## stannite-type CuZn2GaSe4, temperature: 600, bands: hse06, carriers: holes, doping: 19
phonons at Γ and the response to a field (r2SCAN) results
static dielectric constant ε_s (AMSET input): 10.4
effective polar optical phonon energy: 30 meV

## CaAl2Sb2O7 (R-3), temperature: 900, bands: hse06, carriers: electrons, doping: 19
phonons at Γ and the response to a field (r2SCAN) results
static dielectric constant ε_s (AMSET input): 8.2
effective polar optical phonon energy: 53 meV

## tellurantimony (antimony telluride)
phonons at Γ and the response to a field (r2SCAN+D4) results
static dielectric constant ε_s (AMSET input): 152.1
effective polar optical phonon energy: 17 meV

## aluminum bismuth arsenide (Al4Bi3As) (P-43m)
phonons at Γ and the response to a field (r2SCAN+rVV10) results
static dielectric constant ε_s (AMSET input): 15.0
effective polar optical phonon energy: 31 meV

## zinc beryllium telluride (Zn3BeTe4) (I-42m), temperature: 900, bands: hse06, carriers: holes, doping: 19
phonons at Γ and the response to a field (r2SCAN+rVV10) results
static dielectric constant ε_s (AMSET input): 9.9
effective polar optical phonon energy: 27 meV

## BeCdSi2As4 (I-4)
phonons at Γ and the response to a field (r2SCAN) results
static dielectric constant ε_s (AMSET input): 12.3
effective polar optical phonon energy: 39 meV

## ScSbS3 (Pnma), temperature: 900, bands: hse06, carriers: holes, doping: 19
phonons at Γ and the response to a field (r2SCAN+rVV10) results
static dielectric constant ε_s (AMSET input): 25.2
effective polar optical phonon energy: 29 meV

## cotunnite-type SrH2 (Pnma)
phonons at Γ and the response to a field (r2SCAN) results
static dielectric constant ε_s (AMSET input): 10.0
effective polar optical phonon energy: 117 meV

## potassium mercury tin selenide (K2HgSnSe4) (I-42m)
phonons at Γ and the response to a field (r2SCAN) results
static dielectric constant ε_s (AMSET input): 10.8
effective polar optical phonon energy: 17 meV

## magnesium cadmium selenide (Mg4CdSe5) (P3m1)
phonons at Γ and the response to a field (r2SCAN) results
static dielectric constant ε_s (AMSET input): 7.3
effective polar optical phonon energy: 37 meV

## cadmium indium tin phosphide (CdIn2SnP4) (I-42m), temperature: 300, bands: hse06, carriers: holes, doping: 19
phonons at Γ and the response to a field (r2SCAN+rVV10) results
static dielectric constant ε_s (AMSET input): 12.9
effective polar optical phonon energy: 40 meV

## Sn2SiS6 (C2/c)
phonons at Γ and the response to a field (r2SCAN+rVV10) results
static dielectric constant ε_s (AMSET input): 9.0
effective polar optical phonon energy: 26 meV

## OsSbTe (P21/c)
phonons at Γ and the response to a field (r2SCAN+rVV10) results
static dielectric constant ε_s (AMSET input): 24.1
effective polar optical phonon energy: 26 meV

## yttrium gallium oxide (Y3GaO6) (Cmc21)
phonons at Γ and the response to a field (r2SCAN) results
static dielectric constant ε_s (AMSET input): 13.4
effective polar optical phonon energy: 68 meV

## CuPt-ordered GaAlAs2
phonons at Γ and the response to a field (r2SCAN) results
static dielectric constant ε_s (AMSET input): 11.8
effective polar optical phonon energy: 40 meV

## silver magnesium gallium selenide (AgMg2GaSe4) (Pmn21), temperature: 600, bands: hse06, carriers: electrons, doping: 19
phonons at Γ and the response to a field (r2SCAN) results
static dielectric constant ε_s (AMSET input): 7.9
effective polar optical phonon energy: 33 meV

## ZnGaAsS (R3m)
phonons at Γ and the response to a field (r2SCAN+rVV10) results
static dielectric constant ε_s (AMSET input): 10.8
effective polar optical phonon energy: 38 meV

## W3Se5S (C2/m), temperature: 300, bands: hse06, carriers: holes, doping: 19
phonons at Γ and the response to a field (r2SCAN+rVV10) results
static dielectric constant ε_s (AMSET input): 11.6
effective polar optical phonon energy: 32 meV

## aluminum monosulfide (R3m)
phonons at Γ and the response to a field (r2SCAN) results
static dielectric constant ε_s (AMSET input): 6.8
effective polar optical phonon energy: 55 meV

## Cu2InAlSe2S2 (P1)
phonons at Γ and the response to a field (r2SCAN) results
static dielectric constant ε_s (AMSET input): 10.2
effective polar optical phonon energy: 32 meV

## Be2SnSiAs4 (I-4)
phonons at Γ and the response to a field (r2SCAN) results
static dielectric constant ε_s (AMSET input): 12.1
effective polar optical phonon energy: 35 meV

## La(CN2)Cl (P21/m)
phonons at Γ and the response to a field (r2SCAN) results
static dielectric constant ε_s (AMSET input): 13.8
effective polar optical phonon energy: 39 meV

## CdZn2Te3 (Cc)
phonons at Γ and the response to a field (r2SCAN+rVV10) results
static dielectric constant ε_s (AMSET input): 10.5
effective polar optical phonon energy: 23 meV

## lead hexaselenohypodiphosphate (P21/c)
phonons at Γ and the response to a field (r2SCAN+rVV10) results
static dielectric constant ε_s (AMSET input): 39.9
effective polar optical phonon energy: 13 meV